When LaSrGe4 (I-4m2) is calculated with r2SCAN+SOC, the density of states within about 0.4 eV of the Fermi level is 0.319 states/eV per atom. We ran rev-vdW-DF2 on the W_Ta defect (site 1 of 5) in Nb5Ta5C2N3 (P3m1) (W doping level: 20%) and found that its density of states within about 0.4 eV of the Fermi level is 0.407 states/eV per atom. We ran r2SCAN on the Pd_Pt defect (site 1 of 7) in Al5Pt11 (P2/m) (substitution level 1/22) and found that its density of states within about 0.4 eV of the Fermi level is 0.347 states/eV per atom. When NiCuCo2P2 (P-4m2) is calculated with r2SCAN, the density of states within about 0.4 eV of the Fermi level is 0.445 states/eV per atom and the energy of mixing from CoNiP and CoCuP in the P4/nmm structure is 6.939 meV/atom. We ran vdW-DF-cx on HfTiWGe6 (P2) and found that its density of states within about 0.4 eV of the Fermi level is 0.323 states/eV per atom. We ran r2SCAN+SOC on Ge4Si11C (Cm) and found that its density of states within about 0.4 eV of the Fermi level is 0.041 states/eV per atom. When the C_B defect in HfB12 (Fm-3m) (C doping level: 2.08%) is calculated with r2SCAN, the density of states within about 0.4 eV of the Fermi level is 0.091 states/eV per atom. When Sr3PdAl3Ge2 (P-62m) is calculated with HSE06, the density of states within about 0.4 eV of the Fermi level is 0.352 states/eV per atom, the shear modulus (Hill average) is 37.76 GPa, the Young's modulus (Hill average) is 92.82 GPa, the elastic constant C11 is 87.77 GPa, the elastic constant C12 is 34.63 GPa and the elastic constant C13 is 38.67 GPa.